Q: What does r2SCAN+rVV10 on rescaled rev-vdW-DF2 geometries give for As in place of one Al atom in the top plane of the Al/Ni-terminated NiAl(110) surface (remark: the same calculation in rev-vdW-DF2 missed its lab check on pure metals)?
A: The As-on-Al defect formation energy E_f (chemical potentials: gas-phase AsH3 − 3/2 H2 for As, elemental solid for Al) is -0.43 eV and the E_segr from a like site at 4.2 Å depth to this site (negative if exothermic) is -1.62 eV.

Q: What does BEEF-vdW on rescaled rev-vdW-DF2 geometries give for one Ge atom filling a single Ta vacancy 4.2 Å beneath the Si-terminated (10-12) facet of TaSi2 (remark: the same calculation in rev-vdW-DF2 missed its lab check on pure metals)?
A: The substitutional energy of Ge at the Ta site (μ_Ge and μ_Ta from the pure solids) is 4.50 eV.

Q: What does rev-vdW-DF2 give for Cl_Ti in C49-TiSi2(021) (Si termination, site depth 4.2 Å) (axes a < c < b, Cl relaxes off the site) (remark: this method missed its lab check on pure metals; the real surface would probably be partly covered by its own adatoms)?
A: The energy to replace one titanium atom with chlorine, referred to gaseous HCl less half a molecule of H2 and to solid titanium is 6.04 eV.

Task: estimate the rev-vdW-DF2 result for a substitutional N impurity at a lattice site 0.3 Å beneath the (10-11) surface of Ru (N moves off-site on relaxation) (remark: this method missed its lab check on pure metals).
Answer: N-on-Ru defect formation energy E_f (chemical potentials: gas-phase NH3 − 3/2 H2 for N, elemental solid for Ru) 1.17 eV and E_segr from a like site at 4.4 Å depth to this site (negative if exothermic) -2.90 eV

Q: What does r2SCAN+rVV10 on rescaled rev-vdW-DF2 geometries give for Pt in place of one Si atom 0.6 Å below the Ni-terminated δ-Ni2Si(100) surface (axes b < a < c) (remark: the same calculation in rev-vdW-DF2 missed its lab check on pure metals; the clean slab may be magnetic)?
A: The substitutional energy of Pt at the Si site (μ_Pt and μ_Si from the pure solids) is 2.14 eV.

Q: What does RPBE on rescaled rev-vdW-DF2 geometries give for As in place of one Ti atom 0.2 Å below the TiN(100) surface (As moves off-site on relaxation) (remark: the same calculation in rev-vdW-DF2 missed its lab check on pure metals; run without spin, though it may be magnetic)?
A: The As-on-Ti defect formation energy E_f (chemical potentials: gas-phase AsH3 − 3/2 H2 for As, elemental solid for Ti) is 3.59 eV and the E_segr from a like site at 4.2 Å depth to this site (negative if exothermic) is -2.59 eV.

Q: What does rev-vdW-DF2 give for W substituting for one Al atom at a depth of 2.2 Å in Al/Rh-terminated RhAl(110) (remark: this method missed its lab check on pure metals)?
A: The substitutional energy of W at the Al site (μ_W and μ_Al from the pure solids) is 2.67 eV and the E_segr from a like site at 4.3 Å depth to this site (negative if exothermic) is -0.66 eV.

Q: What does RPBE on rescaled rev-vdW-DF2 geometries give for hydrogen incorporated at one Al lattice site 1.1 Å beneath the Al3Ta(110) surface (Al-terminated) (H sits at the side of the vacancy, whose formation is included) (remark: the same calculation in rev-vdW-DF2 missed its lab check on pure metals)?
A: The substitution energy (H taken from gaseous ½ H2, Al returned to solid Al) is 1.86 eV and the E_segr from a like site at 4.0 Å depth to this site (negative if exothermic) is 0.01 eV.